DFT results

- bulk ZnO (P63mc), etch reaction ZnO(s) + 2 HCl(g) + 2 CH3CN(g) → ZnCl2(CH3CN)2(g) + H2O(g): RPBE//r²SCAN+rVV10 (remark: only r2SCAN+rVV10 has a lab check's verdict) overall ΔE per removed atom -1.41 eV
- non-crystalline HfO$_{2}$ with 6.7 F atoms per square nanometre, reaction Hf* + 4 F* + H2(g) → Hf vacancy + HfHF3(g) + HF(g) at a top Hf atom (originally bonded to 5 F and 1 O), cell area 1.19 nm²: r²SCAN+rVV10 (remark: this method missed its lab check on which materials etch; one patch of a glass that a learned potential made; the surface is metastable, as it has a lower form) overall ΔE per removed atom 6.47 eV
- InF$_{3}$(01-12), reaction In* + 3 F* + 3 Ga(NMe2)3(g) → In vacancy + In(NMe2)3(g) + 3 GaF(NMe2)2(g) at a top In atom (originally bonded to 6 F), cell area 1.17 nm²: RPBE//r²SCAN+rVV10 (remark: r2SCAN+rVV10 missed its lab check on which materials etch) overall ΔE per removed atom 2.73 eV
- HfF4(100), reaction Hf* + 4 F* + HCOOH(g) → Hf vacancy + HfF3(HCOO)(g) + HF(g) at a top Hf atom (originally bonded to 6 F), 1.52 nm² cell: ωB97M-V//r²SCAN+rVV10 (remark: r2SCAN+rVV10 missed its lab check on which materials etch) overall ΔE per removed atom 3.84 eV